Computed values

We ran r2SCAN on Na6TeO6 (R-3) and found that its lattice thermal conductivity along a at 300 K by the Boltzmann equation in r2SCAN is 4.57 W/(m K), its lattice thermal conductivity along b at 300 K by the Boltzmann equation in r2SCAN is 4.57 W/(m K), its lattice thermal conductivity along c at 300 K by the Boltzmann equation in r2SCAN is 2.80 W/(m K), its free path beyond which half of the heat is carried at 300 K by the Boltzmann equation in r2SCAN is 16.5 nm, its mean lattice thermal conductivity with one isotope of each element at 300 K by the Boltzmann equation in r2SCAN is 3.99 W/(m K) and its share of the heat-carrying phonons' scattering that is by four-phonon collisions at 300 K by the Boltzmann equation in r2SCAN is 8.8 %. When UGeTe4 (Cmc21) is calculated with r2SCAN, the largest atomic moment is 2.14 μB, the magnetisation is 0.00 T and the lead of parallel spins over the best other order is -2 meV per magnetic atom. We ran r2SCAN on orthorhombic SrHfO<sub>3</sub> (Pnma) and found that its lattice thermal conductivity in its best direction at 600 K by the Boltzmann equation in r2SCAN is 2.50 W/(m K). When Sm2NiAs2 (P63/mmc) is calculated with r2SCAN, the resistivity at 300 K is 58.8 μΩ cm.